r2SCAN+rVV10 gives the reaction O-SiMe3* + H2O2 → O-SiMe2(OMe)* + H2O (oxidant's insertion; following O-H* + SiMe3(NMe2) → O-SiMe3* + HNMe2; the grafted Si is bonded to one O of the surface) on silanol-terminated SiO₂(101) in the α-cristobalite structure, α_OH = 4.9 OH/nm² (single silanols only) (1.63 nm² supercell) a change in activation energy on including ZPE, with the adsorbed state as the initial state of -0.04 eV, a change in the transition-state energy on including ZPE, versus separated reactants of 0.04 eV, a ZPE shift of the initial-state adsorption energy (before reaction) of 0.08 eV and a ZPE(separated products) − ZPE(separated reactants) of 0.03 eV. PBEsol on HSE06 geometries predicts that an Oᵢ center in beta-gallium(III) oxide [C2/m, #12] (charge -1, spin 1/2, about Ci symmetry, nucleus: Ga with 6 O at 1.93 to 2.15 Å, 2.53 Å from the atom with the most spin, mean of 2 alike) (remark: this charge is never the stable one; the isotropic part lacks core polarization) has an isotropic hf interaction constant a of ⁶⁹Ga of -24.0 MHz and a b(⁶⁹Ga) (axial hf term, A∥ = a + 2b) of -0.46 MHz. ωB97X-D3(BJ) predicts that gaseous GeH3(tBu)⁺ (doublet, cation of: (tert-butyl)germane) has an E_ZPE of 3.904 eV. r2SCAN+rVV10 predicts that Pca2_1 HfO₂:(Al,Si) with 6.25% Al and 3.12% Si on the cation sublattice and 1.56% charge-compensating V_O on the O sublattice (stress-free, single Hf₂₉Al₂SiO₆₃ special quasirandom structure, collective polarization reversal through the Pbcm intermediate with oxygen crossing the cation planes) (remark: not checked against measurements) has a polarization reversal barrier of 192.1 meV per formula unit, a total energy change on polarization reversal with the dopant configuration frozen of 21.0 meV per formula unit and a half of the polarisation reversal 2P_s along the c-axis of 80.9 μC/cm². CCSD(T)//PBE0-D3(BJ) gives the gas-phase reaction [BBr3]2 → 2 BBr3 (remark: not checked against measurements; the dimer is a loose pair) an enthalpy change of dissociation at 298 K of 11.2 kJ/mol. transition-state theory on HSE06-D3(BJ)//r2SCAN+rVV10 gives the reaction aniline → aniline* (which only swaps a proton with the surface) on a-HfO₂ with an OH site density of 6.7 sites/nm² (surface cell area 1.19 nm², p = 10 Pa) (remark: r2SCAN+rVV10 missed its lab check on sticking probabilities; one patch of a glass that a learned potential made; other bonds change too; the saddle may be that of another motion; the step only swaps a proton, and leaves the molecule whole; with estimated vibrations) a log10 of the rate constant of the reverse reaction in s⁻¹ at 250 °C of 1.8. optB88-vdW//rev-vdW-DF2 predicts that the bond-breaking step RuO₃* → RuO₂* + O* on nitrogen-precovered ruthenium (0001), 5.9 N nm⁻² (supercell area of 1.02 nm²) (remark: the same calculation in rev-vdW-DF2 missed its lab check on clean surfaces' barriers; any barrier to entering the layer is left out) has a transition-state energy relative to the gas-phase reactant of -3.31 eV. HSE06 gives the v_In-W_In associate in IGZO [P2/m, #10] (Ga and Zn arranged in rows, +1 charge state, total spin 1/2, on two In sites, one bonded to 6 O at 2.19 Å on average, the other to 6 O at 2.19 Å on average, near-C1 symmetry) an integrated spin density summed over all Ga sites of 0.00 electrons, an integrated spin density summed over all In sites of -0.01 electrons, an integrated spin density summed over all O sites of 1.00 electrons, an integrated spin density summed over all W sites of 0.00 electrons and an integrated spin density summed over all Zn sites of 0.01 electrons.